Simulation summary

1. HfO2 (space group P21/c), (-111) surface, baddeleyite structure, axes a < b < c, β = 100°, 15.7 Å slab, relaxed in the 1×1 cell, cut between atomic planes 0.67 Å apart, with O outermost on both sides, for the Hf atom 0.89 Å below the outermost atom: r2SCAN meta-GGA outward displacement from the bulk site 0.00 Å, lateral displacement from the bulk site 0.06 Å, Bader charge 2.63 e, shortest Hf-O distance 1.97 Å
2. aqueous conversion of [Zn(C2H3O2)2(H2O)4] (octahedral, singlet, ligand bound by 2 carboxyl O) to [Zn(C2H3O2)2(H2O)2] (octahedral, singlet, ligand bound by 4 carboxyl O), balanced by liquid water; ligand, in any protonation state: acetate: r2SCAN-D4/SMD//B3LYP-D4 with no outer waters (remark: not checked against measurements) standard Gibbs energy change at 25 °C -2.2 kJ/mol
3. SiMe2Cl2 adsorbed on bare CoSi2(111), ending in a Si-Co-Si trilayer, coverage 0.91 per nm², intact: r2SCAN+rVV10 (remark: at best metastable, as a reacted form is lower in r2SCAN+rVV10) shortest nonbonded distance from adsorbate Cl to surface Si 3.79 Å
4. Ca3Pd2 (space group R-3), r2SCAN structure: PBEsol + Boltzmann transport with a constant mean free path (remark: the same calculation in r2SCAN missed its lab check; a component's sign depends on the scattering that is assumed) ordinary weak-field Hall coefficient at 295 K (negative if electron-like) (field along a) 0.653 ×10⁻¹⁰ m³/C, ordinary weak-field Hall coefficient at 295 K (negative if electron-like) (field along c) -5.88 ×10⁻¹⁰ m³/C, ordinary weak-field Hall coefficient at 295 K (negative if electron-like) (averaged over directions) -1.52 ×10⁻¹⁰ m³/C
5. the gas-phase dissociative ionization e⁻ + InH2(tBu) → InH2 + tBu⁺ + 2 e⁻: PBE0-D3(BJ)//ωB97X-D3(BJ) (remark: not checked against measurements) thermochemical threshold energy at 0 K 8.78 eV
6. Si(100)-(2×1), with one NH2 and one H on each dimer, and every NH2 on the same side of the row, reaction N-H* + SiH(NMe2)3 → N-SiH(NMe2)2* + HNMe2 (first ligand exchange), 1.18 nm² cell: rev-vdW-DF2//r2SCAN+rVV10 (remark: not checked against measurements) adsorption energy before reaction (negative if bound) -0.60 eV, reaction energy (from the separated reactants to the separated products) -0.43 eV, reaction energy (from the separated reactants to the separated products, at the best site found) -0.48 eV, reaction energy (from the separated reactants to the adsorbed products, before desorption) -0.73 eV, desorption energy of the gaseous product 0.29 eV
7. 4H-silicon carbide (space group P63mc, hexagonal), Re substitutional on Si, on the hexagonal site of Si, net spin 1 μB at charge 0 and 0 μB at charge -1: HSE06 hybrid DFT (remark: such values missed their lab check) relaxation energy (charge 0, from the geometry of charge -1) 0.24 eV, Huang Rhys factor (charge 0, from the geometry of charge -1) 4.5, effective phonon energy (charge 0, along the 0/-1 configuration coordinate) 40 meV, relaxation energy (charge -1, from the geometry of charge 0) 0.22 eV, Huang Rhys factor (charge -1, from the geometry of charge 0) 4.3, effective phonon energy (charge -1, along the 0/-1 configuration coordinate) 39 meV
8. amorphous In-Ga-Zn oxide (In:Ga:Zn = 4:2:3), O atom (bonded to 1 In, 1 Ga and 1 Zn; 3.95 Å from the defect) at an O vacancy (charge 0; the missing O was bonded to 3 In and 1 Zn; nearest metals Zn at 1.8 Å, In at 2.1 Å, In at 2.6 Å, In at 2.7 Å and Ga at 3.1 Å): r2SCAN meta-GGA (remark: not checked against measurements; a learned potential made the glass; with the core hole its sign may differ) initial-state O 1s binding-energy shift (relative to its element's mean in the defect-free film) -0.27 eV, initial-state O 1s binding-energy shift (relative to the same atom without the defect) 0.06 eV
9. SiClI2* dissociation to SiI2* + Cl* over the Ru/Si-terminated CsCl-type RuSi(110) slab: rev-vdW-DF2 (remark: the saddle is mainly another motion than the bond's breaking) Cl-Si distance in the transition state (breaking bond) 4.49 Å, magnitude of the transition state's imaginary frequency (rigid slab) 7 cm-1, net Bader charge on the adsorbate in the transition state -0.27 e, zero-point correction to the forward barrier -0.02 eV
10. zinc-blende gallium phosphide (space group F-43m, cubic), P vacancy defect neighboring a Ga vacancy defect, charge -1, spin 1/2, about Cs symmetry, nucleus: Ga with 4 P at 2.36 to 2.38 Å, 3.73 Å from the atom with the most spin, mean of 2 alike: HSE06 hybrid DFT (remark: this charge is never the stable one; the isotropic part lacks core polarization) isotropic ⁶⁹Ga hyperfine coupling a 40.8 MHz, axial ⁶⁹Ga hyperfine coupling b (A∥ = a + 2b) 1.99 MHz
11. c-boron nitride, As at an interstitial site, charge +3, no free-carrier scattering: HSE06 (partly with r2SCAN force constants) + T-matrix and Boltzmann transport (remark: the same calculation in r2SCAN missed its lab check on dopants that give free carriers; the defect's scattering is probably a little low) lattice thermal conductivity at 300 K (1e17 defects/cm³) 897 W/(m K), lattice thermal conductivity at 300 K (1e18 defects/cm³) 837 W/(m K), lattice thermal conductivity at 300 K (1e19 defects/cm³) 586 W/(m K), lattice thermal conductivity at 300 K (1e20 defects/cm³) 240 W/(m K)
12. OH-terminated α-cristobalite SiO2(101) with 4.9 single Si-OH groups per nm², band of the umbrella of CH3 bonded to O (3 modes per cell) at the reacting site after the step O-H* + Hf(OMe)4 → O-Hf(OMe)3* + MeOH, 1.6 nm² cell: rev-vdW-DF2 (remark: not checked against measurements; the product may have lower forms) infrared intensity (per cell, field normal to the surface) 1.2 km/mol
13. the Σ5 (310)[001] symmetric tilt grain boundary in fcc Ag, pulled along its normal at 0 K with the lateral lattice held, 40-site bicrystal 4.1 Å across at its narrowest with boundaries 13 Å apart, 450 eV cutoff, strain counted from the clean bicrystal's length: r2SCAN meta-GGA (remark: not fully relaxed) radius of the largest void, to the nearest nucleus (at 15% strain) 3.1 Å, largest lateral slip between neighbouring atoms (at 15% strain) 1.8 Å
14. a-In–Ga–Zn–O with cation ratio In:Ga:Zn = 1:1:2, O atom (bonded to 2 In and 1 Zn; 3.00 Å from the defect) at an O vacancy holding one H (charge -1; as H on metal; the missing O was bonded to 1 In and 2 Zn; nearest metals Zn at 1.6 Å, Zn at 1.9 Å, In at 2.0 Å, Zn at 3.0 Å and Zn at 3.1 Å): HSE06 on r2SCAN geometries (remark: such values missed their lab check; a learned potential made the glass; it may ionize in a larger cell; metals trap two of the electrons, and in HSE06 such forms are almost never as stable as charge +1) quadrupole coupling C_Q of ¹⁷O 5.16 MHz
15. InGaZnO4 in the amorphous phase, In atom (bonded to 5 O; 3.82 Å from the defect) at interstitial H (charge +1; as a hydroxyl; nearest metals Zn at 2.3 Å, Zn at 2.3 Å, Zn at 2.5 Å, In at 2.6 Å and Ga at 2.9 Å): r2SCAN meta-GGA (remark: such values missed their lab check, which had only other elements; a learned potential made the glass) quadrupole coupling C_Q of ¹¹⁵In -187 MHz, field-gradient asymmetry η 0.50
16. bcc iron, substitutional Au impurity: DFT (PBEsol) local moment on the solute 0.2 μB, change in the total moment from the defect -1.3 μB
17. Ga2O3 in the amorphous phase, O atom (bonded to 3 Ga at 1.87 to 1.88 Å), defect-free, quenched sample 2: LAK on r2SCAN geometries (remark: such values missed their lab check; a learned potential made the glass) quadrupole coupling C_Q of ¹⁷O 5.42 MHz
18. clean W(110) surface, tetrakis(tert-butoxo)hafnium adsorbed on a full inhibitor layer of ethanol (bound by EtOH → C2H5O* + ½ H2; 6.7 per nm²), less one molecule per cell,, 1.48 nm² cell: r2SCAN+rVV10 (remark: the reference layer relaxed to a lower form) shortest distance from the molecule's Hf to an inhibitor's H 3.48 Å, height of the precursor's Hf above the undisturbed layer's top heavy atom 4.0 Å, net Bader charge of the adsorbed molecule 0.01 e
19. Mo(100) (bcc) + 8.2 at./nm² H (random deposition + anneal), mean of 2 samples, 159 Å² surface cell: r2SCAN meta-GGA (remark: not checked against measurements; the bare face reconstructs in this cell) fraction of reflected electrons that keep their in-plane wavevector 0.65, fraction of electrons reflected into another band 0.46
20. Co(0001) with its terrace covered by 4.8 Br per nm², etch step *CoBr + *Br → CoBr2(g) (the Co is an adatom, and takes Br from the terrace), 0.84 nm² cell: rev-vdW-DF2//r2SCAN+rVV10 (remark: not checked against measurements; the product is barely a minimum) reverse barrier (from the adsorbed products) -0.01 eV
21. As-doped 4H-SiC (P6₃mc, 1.56% of C sites substituted, 7.6×10²⁰ cm⁻³), periodic array of neutral dopants, site beside 4 Si (hexagonal), at the undoped r2SCAN lattice, site symmetry 3m, no spin-orbit coupling: LAK on r2SCAN geometries (remark: the same calculation in HSE06 missed its lab check; another form is close in energy, and other methods may prefer it) optical effective mass (undoped host with as many electrons in rigid bands) 0.433 m_e, unscreened plasma energy (undoped host with as many electrons in rigid bands) 1.55 eV
22. the reaction CH3N(CH2)CHCHNCH3* → CH3N(CH)CHCHNCH3* + H* on Co/Si-terminated CoSi(100): harmonic transition-state theory on RPBE//rev-vdW-DF2 log10 of the forward rate constant in s⁻¹ (200 °C) 10.3, log10 of the forward rate constant in s⁻¹ (300 °C) 11.0, log10 of the forward rate constant in s⁻¹ (400 °C) 11.4, log10 of the backward rate constant in s⁻¹ (300 °C, per site at unit coverages) 8.7
23. zinc-blende Si0.5Ge0.5 (space group F-43m, cubic), H at an interstitial site neighboring a Si vacancy defect, an ordered alloy, charge 0, spin 1/2, about Cs symmetry: HSE06 hybrid DFT net spin on all the Ge atoms 0.68 electrons, net spin on all the H atoms 0.04 electrons, net spin on all the Si atoms 0.28 electrons
24. gas-phase reaction [Cu(NEt2)]2 → 2 Cu(NEt2): ωB97M-V//PBE0-D3(BJ) (remark: not checked against measurements; unsure, as CCSD(T) disagrees) dissociation enthalpy at 298 K 246.0 kJ/mol, Gibbs energy of reaction at 298 K and 1 bar 188 kJ/mol, Gibbs energy of reaction at 500 K and 1 bar 148 kJ/mol, Gibbs energy of reaction at 700 K and 1 bar 108 kJ/mol